amorphous InGaZnO4 with a low mass density of 5.53 g cm⁻³, O atom (bonded to 3 In and 1 Zn; 3.68 Å from the defect) at interstitial H (charge -1; as a hydroxyl; nearest metals Ga at 2.4 Å, In at 2.6 Å, In at 2.8 Å, Ga at 2.8 Å and In at 2.8 Å) by DFT-r2SCAN (remark: such values missed their lab check; a learned potential made the glass; the structure isn't a minimum in HSE06; metals trap two of the electrons, and in HSE06 such forms are almost never as stable as charge +1; includes a lasting rearrangement of the glass; the sign means little, as η is near 1) -> ¹⁷O quadrupole coupling constant (C_Q) 3.90 MHz, η_Q 0.97
reaction Ru(C2H5)Cp(CO)2* + O* → Ru(C2H5)(CO)2* + cyclo[CH(O)CHCHCHCH]* on Ru(0001) by optB88-vdW//rev-vdW-DF2 (remark: the same calculation in rev-vdW-DF2 missed its lab check; only an estimate, as no saddle converged) -> activation energy relative to the separately adsorbed reactants 1.73 eV
Zr(NEtMe)4 adsorbed on Si(111), with one CH3 on each top Si atom, molecular adsorption, coverage 0.65 nm⁻² by ωB97M-V//r2SCAN+rVV10 (remark: not checked against measurements) -> E_ads (negative for stable adsorption) -0.76 eV
Mg in place of one Rh atom 1.8 Å below the Rh(100) surface by BEEF-vdW on rescaled rev-vdW-DF2 geometries (remark: the same calculation in rev-vdW-DF2 missed its lab check on pure metals) -> E_sub (Mg replacing Rh, solid Mg and Rh as references) -0.90 eV, energy change on moving the impurity to this site from an equivalent site 3.7 Å below the surface -0.19 eV